Calculated properties

With PBEsol on r2SCAN+rVV10 geometries, we obtain for a free-standing (001) film of 6 cation layers cut from polar orthorhombic (Pca21) Hf0.5Zr0.5O2 (polar axis c, Hf and Zr in alternate planes, with 2 × (O added as a peroxide) on each face per 26 Å² cell, faces named by its polarization as cut) (remark: not checked against measurements; the film left that phase as it relaxed, and what it became depends on the search; rough, as the bare film leaves this phase) an energy change from the bare film (per O added as a peroxide, taking up O2, negative if favorable) of 0.169 eV.
With one-shot HSE06 on r2SCAN+rVV10 orbitals and geometries, we obtain for an unsupported 6-cation-layer (001) slab cleaved from ferroelectric o-ZrO2 (Pca21) (polar c axis, 4 H2O adsorbed on each surface per 27 Å² cell, surfaces labeled by the as-cut polarization) (remark: the same calculation in r2SCAN+rVV10 missed its lab check; the film left that phase as it relaxed, and what it became depends on the search; rough, as the bare film leaves this phase) an energy change from the bare film (per H2O taken up, negative if favorable) of -0.939 eV.
With HSE06 on r2SCAN+rVV10 geometries, we obtain for an unsupported 8-cation-layer (011) slab cleaved from ferroelectric o-HfO2 (Pca21) (polar axis c, with 1 × (O²⁻ added on the positive face and O²⁻ taken off on the negative face) per 37 Å² cell) (remark: not checked against measurements; includes the effect of the field from its faces' net charge; it may have no barrier to the lower form; rough, as the bare film leaves this phase; only metastable) an energy change from the bare film (per pair of charges put on the faces, negative if favorable) of 2.081 eV.